rSCAN gives hcp Ir a density of states within about 0.2 eV of the Fermi level of 1.158 states/eV per atom.